* PbMnS3 (P63mc): DFT (PBE) formation enthalpy -0.4 eV/atom
* NbMo4 (I4/mmm): DFT (PBE) formation enthalpy 0.3 eV/atom
* LaYGa2O6 (P4/mmm): DFT (PBEsol) formation enthalpy -2.7 eV/atom
* Li3PS2Se2 (P-421m), Cmm2 order with 29% unlike pairs: DFT (PBE) (remark: doubtful: the cells may differ in a second way, such as a distortion that only some of them made, so their differences needn't come from the stated change) formation enthalpy -0.9 eV/atom
* Ge2ZrHfO6 (Pmm2): DFT-LDA (remark: doubtful: it includes the strain energy of another functional's geometry) formation enthalpy -2.7 eV/atom
* In2TeS (Ama2): DFT-LDA formation enthalpy -0.3 eV/atom
* Cs2V6O13 (C2/m): PBE+U formation enthalpy -2.4 eV/atom
* Zr3NiSi4 (Pm): DFT (PBE) formation enthalpy -0.6 eV/atom
* Ag2PdPbO4 (I-4m2): SevenNet-0 (machine-learned potential) formation enthalpy -0.4 eV/atom
* Li2SrNb2O7 (I4/mmm): DFT (PBE) formation enthalpy -2.7 eV/atom
* Au5CoSn6 (P-3m1): DFT (PBEsol) formation enthalpy -0.2 eV/atom
* GaAlPSb (Pmm2): DFT (PBE) formation enthalpy -0.3 eV/atom
* Co2PtIrSi4 (Pm): SCAN (remark: doubtful: it includes the strain energy of another functional's geometry) formation enthalpy -0.6 eV/atom
* Sc4InN5 (C2/m): PET-MAD-S 1.6 (machine-learned potential) formation enthalpy -1.8 eV/atom
* cubic perovskite CsCdF3 (Pm-3m): r2SCAN meta-GGA formation enthalpy -2.7 eV/atom
* Zr2PtNiGe2 (P-4m2): DFT (PBEsol) formation enthalpy -0.9 eV/atom